According to DFT (r2SCAN), an In atom (bonded to 6 O; 2.63 Å from the defect) at interstitial H (charge -1; as a hydroxyl; nearest metals Ga at 2.3 Å, In at 2.4 Å, Ga at 2.6 Å, Zn at 2.6 Å and In at 2.6 Å) in a-In–Ga–Zn–O with cation ratio In:Ga:Zn = 1:2:1 (remark: such values missed their lab check, which had only other elements; a learned potential made the glass; metals trap two of the electrons, and in HSE06 such forms are almost never as stable as charge +1; includes a lasting rearrangement of the glass) has a C_Q (e²qQ/h) of ¹¹⁵In of 119 MHz and an electric-field-gradient (EFG) asymmetry η of 0.30.
At the HSE06 on r2SCAN geometries level, an In atom (bonded to 6 O; 3.40 Å from the defect) at an O vacancy holding two H (charge 0; as two H on metals; the missing O was bonded to 1 In, 1 Ga and 1 Zn; nearest metals Ga at 1.7 Å, Zn at 1.8 Å, In at 2.7 Å, Zn at 2.8 Å and In at 3.5 Å) in amorphous InGaZnO4 with a low mass density of 5.24 g cm⁻³ (remark: such values missed their lab check, which had only other elements; a learned potential made the glass) shows a C_Q (e²qQ/h) of ¹¹⁵In of 211 MHz.
At the LAK on r2SCAN geometries level, an In atom (bonded to 6 O at 2.08 to 2.41 Å) in a-In–Ga–Zn–O with cation ratio In:Ga:Zn = 5:1:3 (quenched sample no. 1, free of defects) (remark: such values missed their lab check, which had only other elements; a learned potential made the glass) shows a C_Q (e²qQ/h) of ¹¹⁵In of 269 MHz.
According to r2SCAN with semicore states, an In atom (bonded to 5 O at 2.06 to 2.19 Å) in a-In–Ga–Zn–O with cation ratio In:Ga:Zn = 1:3:6 (quenched sample no. 4, free of defects) (remark: such values missed their lab check, which had only other elements; a learned potential made the glass) has a C_Q (e²qQ/h) of ¹¹⁵In of 222 MHz.
According to HSE06 on r2SCAN geometries, an In atom (bonded to 5 O; 3.00 Å from the defect) at an O vacancy holding one H (charge -1; as H on metal; the missing O was bonded to 4 In; nearest metals Ga at 1.7 Å, In at 1.7 Å, In at 1.8 Å, In at 3.2 Å and Zn at 3.6 Å) in amorphous In-Ga-Zn oxide (In:Ga:Zn = 4:1:1) (remark: such values missed their lab check, which had only other elements; a learned potential made the glass; it may ionize in a larger cell; metals trap two of the electrons, and in HSE06 such forms are almost never as stable as charge +1; the sign means little, as η is near 1) has a C_Q (e²qQ/h) of ¹¹⁵In of -406 MHz.
According to DFT (r2SCAN), an In atom (bonded to 5 O; 2.59 Å from the defect) at interstitial H (charge -1; as a hydroxyl; nearest metals Ga at 2.4 Å, Zn at 2.5 Å, In at 2.6 Å, Zn at 2.7 Å and Ga at 3.1 Å) in a-In–Ga–Zn–O with cation ratio In:Ga:Zn = 2:1:1 (remark: such values missed their lab check, which had only other elements; a learned potential made the glass; metals trap two of the electrons, and in HSE06 such forms are almost never as stable as charge +1; includes a lasting rearrangement of the glass) has a C_Q (e²qQ/h) of ¹¹⁵In of -214 MHz and an electric-field-gradient (EFG) asymmetry η of 0.87.
According to HSE06 on r2SCAN geometries, an In atom (bonded to 5 O; to 6 O without the defect; 2.45 Å from the defect) at an O vacancy (charge 0; the missing O was bonded to 1 In, 1 Ga and 2 Zn; nearest metals Zn at 1.8 Å, Ga at 2.1 Å, In at 2.5 Å, Zn at 2.6 Å and Zn at 2.9 Å) in a-In–Ga–Zn–O with cation ratio In:Ga:Zn = 1:1:2 (remark: such values missed their lab check, which had only other elements; a learned potential made the glass) has a C_Q (e²qQ/h) of ¹¹⁵In of 251 MHz.
According to LAK on r2SCAN geometries, an In atom (bonded to 4 O and 1 H; to 5 O without the defect; 1.83 Å from the defect) at interstitial H (charge -1; as H on metal; nearest metals Zn at 1.7 Å, In at 1.8 Å, Zn at 2.6 Å, Ga at 3.2 Å and Zn at 3.2 Å) in a-In–Ga–Zn–O with cation ratio In:Ga:Zn = 1:1:4 (remark: such values missed their lab check, which had only other elements; a learned potential made the glass; usually not the lowest form at this charge) has a C_Q (e²qQ/h) of ¹¹⁵In of -363 MHz.
At the LAK on r2SCAN geometries level, an In atom (bonded to 5 O at 2.06 to 2.20 Å) in amorphous In2O3 (defect-free, quenched sample 3) (remark: such values missed their lab check, which had only other elements; a learned potential made the glass; the sign means little, as η is near 1) shows a C_Q (e²qQ/h) of ¹¹⁵In of 146 MHz.
According to DFT (r2SCAN), an In atom (bonded to 6 O; 3.56 Å from the defect) at an O vacancy (charge 0; the missing O was bonded to 1 In, 1 Ga and 2 Zn; nearest metals Zn at 1.6 Å, Ga at 1.8 Å, Zn at 1.8 Å, In at 2.9 Å and Zn at 3.4 Å) in a-In–Ga–Zn–O with cation ratio In:Ga:Zn = 2:1:2 (remark: such values missed their lab check, which had only other elements; a learned potential made the glass) has a C_Q (e²qQ/h) of ¹¹⁵In of 164 MHz and an electric-field-gradient (EFG) asymmetry η of 0.58.
At the DFT (r2SCAN) level, an In atom (bonded to 5 O; 3.88 Å from the defect) at an O vacancy (charge +2; the missing O was bonded to 2 In, 1 Ga and 1 Zn; nearest metals Zn at 2.1 Å, In at 2.5 Å, In at 2.5 Å, Ga at 2.7 Å and In at 3.5 Å) in a-In–Ga–Zn–O with cation ratio In:Ga:Zn = 3:1:1 (remark: such values missed their lab check, which had only other elements; a learned potential made the glass; includes a lasting rearrangement of the glass) shows a C_Q (e²qQ/h) of ¹¹⁵In of 259 MHz and an electric-field-gradient (EFG) asymmetry η of 0.66.
At the LAK on r2SCAN geometries level, an In atom (neighbours O at 1.99, 2.02, 2.09 and 2.16 Å; nearest metal In at 3.04 Å; 2.07 Å from the defect) at an O vacancy (charge +2; the missing O was bonded to 4 In; nearest metals In at 2.1 Å, In at 2.3 Å, In at 2.3 Å, In at 2.6 Å and Zn at 3.0 Å) in amorphous In-Zn-O with In:Zn = 1:1 (remark: such values missed their lab check, which had only other elements; a learned potential made the glass) shows a C_Q (e²qQ/h) of ¹¹⁵In of -393 MHz and an electric-field-gradient (EFG) asymmetry η of 0.38.
At the DFT (r2SCAN) level, an In atom (bonded to 5 O at 2.07 to 2.21 Å) in amorphous In-Ga-Zn oxide (In:Ga:Zn = 3:1:2) (defect-free, quenched sample 1) (remark: such values missed their lab check, which had only other elements; a learned potential made the glass) shows a C_Q (e²qQ/h) of ¹¹⁵In of -137 MHz and an electric-field-gradient (EFG) asymmetry η of 0.77.
According to DFT (r2SCAN), an In atom (bonded to 6 O; 3.86 Å from the defect) at an O vacancy holding one H (charge +1; as H on metal; the missing O was bonded to 2 In and 1 Ga; nearest metals In at 1.9 Å, In at 2.1 Å, Ga at 2.6 Å, Ga at 3.1 Å and Ga at 3.3 Å) in amorphous In-Ga-O with In:Ga = 2:1 (remark: such values missed their lab check, which had only other elements; a learned potential made the glass; the sign means little, as η is near 1) has a C_Q (e²qQ/h) of ¹¹⁵In of -78 MHz and an electric-field-gradient (EFG) asymmetry η of 0.91.
At the r2SCAN with semicore states level, an In atom (bonded to 6 O at 2.05 to 2.32 Å) in amorphous In-Ga-Zn oxide (In:Ga:Zn = 10:1:1) (defect-free, quenched sample 1) (remark: such values missed their lab check, which had only other elements; a learned potential made the glass) shows a C_Q (e²qQ/h) of ¹¹⁵In of -188 MHz.
According to DFT (r2SCAN), an In atom (with a share of the trapped electrons; neighbours O at 2.10, 2.15, 2.17 and 2.29 Å; nearest metal Zn at 3.18 Å; 3.62 Å from the defect) at interstitial H (charge -1; as a hydroxyl; nearest metals Zn at 2.3 Å, Zn at 2.5 Å, Zn at 2.7 Å, In at 2.7 Å and In at 2.8 Å) in a-In–Ga–Zn–O with cation ratio In:Ga:Zn = 4:2:3 (remark: such values missed their lab check, which had only other elements; a learned potential made the glass; it may ionize in a larger cell; metals trap two of the electrons, and in HSE06 such forms are almost never as stable as charge +1) has a C_Q (e²qQ/h) of ¹¹⁵In of 267 MHz and an electric-field-gradient (EFG) asymmetry η of 0.51.
At the HSE06 on r2SCAN geometries level, an In atom (bonded to 5 O; 3.48 Å from the defect) at interstitial H (charge -1; as H on metal; nearest metals Ga at 1.8 Å, In at 2.0 Å, In at 2.7 Å, In at 3.0 Å and Ga at 3.0 Å) in a-In–Ga–Zn–O with cation ratio In:Ga:Zn = 2:2:1 (remark: such values missed their lab check, which had only other elements; a learned potential made the glass; usually not the lowest form at this charge) shows a C_Q (e²qQ/h) of ¹¹⁵In of 133 MHz.
At the HSE06 on r2SCAN geometries level, an In atom (bonded to 5 O; 2.77 Å from the defect) at interstitial H (charge -1; as a hydroxyl; nearest metals Zn at 2.3 Å, Ga at 2.4 Å, Ga at 2.4 Å, In at 2.8 Å and In at 3.2 Å) in amorphous In-Ga-Zn oxide (In:Ga:Zn = 1:3:2) (remark: such values missed their lab check, which had only other elements; a learned potential made the glass; metals trap two of the electrons, and in HSE06 such forms are almost never as stable as charge +1; includes a lasting rearrangement of the glass) shows a C_Q (e²qQ/h) of ¹¹⁵In of 171 MHz.
At the HSE06 on r2SCAN geometries level, an In atom (bonded to 6 O at 2.13 to 2.26 Å) in a-In–Ga–Zn–O with cation ratio In:Ga:Zn = 3:2:1 (quenched sample no. 2, free of defects) (remark: such values missed their lab check, which had only other elements; a learned potential made the glass) shows a C_Q (e²qQ/h) of ¹¹⁵In of -70 MHz.
At the HSE06 on r2SCAN geometries level, an In atom (bonded to 6 O at 2.06 to 2.35 Å) in amorphous In-Zn-O with In:Zn = 5:1 (quenched sample no. 1, free of defects) (remark: such values missed their lab check, which had only other elements; a learned potential made the glass) shows a C_Q (e²qQ/h) of ¹¹⁵In of 168 MHz.
At the HSE06 on r2SCAN geometries level, an In atom (bonded to 6 O; to 5 O without the defect; 2.90 Å from the defect) at interstitial H (charge +1; as a hydroxyl; nearest metals Zn at 2.3 Å, Zn at 2.4 Å, Ga at 2.5 Å, In at 2.9 Å and In at 2.9 Å) in a-In–Ga–Zn–O with cation ratio In:Ga:Zn = 2:1:3 (remark: such values missed their lab check, which had only other elements; a learned potential made the glass) shows a C_Q (e²qQ/h) of ¹¹⁵In of -431 MHz.
At the r2SCAN with semicore states level, an In atom (bonded to 5 O at 2.07 to 2.20 Å) in amorphous In-Zn-O with In:Zn = 2:1 (quenched sample no. 1, free of defects) (remark: such values missed their lab check, which had only other elements; a learned potential made the glass) shows a C_Q (e²qQ/h) of ¹¹⁵In of 145 MHz.
According to LAK on r2SCAN geometries, an In atom (bonded to 5 O at 2.08 to 2.22 Å) in a-In–Ga–Zn–O with cation ratio In:Ga:Zn = 2:3:1 (quenched sample no. 1, free of defects) (remark: such values missed their lab check, which had only other elements; a learned potential made the glass) has a C_Q (e²qQ/h) of ¹¹⁵In of 184 MHz.